Computed values

| Formula | Symmetry | Case | observed | Functional | Remark | Result |
|---|---|---|---|---|---|---|
| LiAuS | #63 | - | - | vdW-DF3-opt2 | without LO-TO splitting | ω_max(Γ) 404 cm-1 |
| In3GaSe2S2 | #160 | 6 GPa | - | rVV10 | - | softest optical mode frequency at q = 0 (negative if unstable) 35.89 cm-1 |
| PbCd4Te2Se3 | #8 | - | - | LDA | - | volume per atom 31 Å³ per atom |
| CsRbIn2I6 | #8 | - | - | AM05 | doubtful | harmonic average of the effective mass of holes over crystal directions 1.320 mₑ |
| La2Rh3Ge | #166 | cell parameters taken from Y2Rh3Ge | - | PBEsol | - | electronic density of states near the Fermi level (within about 0.2 eV) 0.495 states/eV per atom; intraband plasma frequency ω_p (isotropic average) 4.496 eV; ab-plane unscreened plasma frequency 3.948 eV; free-carrier plasma energy in the c direction 5.430 eV; direction-averaged ρλ 13.18 10⁻¹⁶ Ω m²; in-plane ρλ product 16.14 10⁻¹⁶ Ω m² |
| Al5PSb4 | #160 | 4.5 GPa | - | HSE03 | - | calculated minimum vertical band gap 0.885 eV |
| Ca2Br3F | #224 | - | - | r2SCAN+D3(BJ)-ATM | - | ΔE_f -2.6 eV per atom |
| In2Si2Te3S3 | Cm | - | - | r²SCAN | doubtful: it includes the strain energy of another functional's geometry | ΔE_f -0.5 eV per atom |
| Ag3NbS2TeSe | #8 | +2% biaxial strain parallel to (001), zero out-of-plane strain | - | HISS | - | calculated energy band gap 2.3 eV |
| Ba2Ag5BiSe2S4 | #12 | - | - | PET-MAD-S 1.6+D3(BJ) (machine-learned potential) | - | compression modulus 53 GPa |
| cadmoselite (cadmium(II) selenide) | - | ε_biax = +1.6% in the (11-20) plane | unstrained CdSe (α, P63mc): band gap = 1.74 eV (298 K) | HSE06 | - | calculated energy band gap 1.4 eV |
| BaAu2GeTe4 | #23 | - | - | r²SCAN | - | ΔE_f -0.6 eV per atom |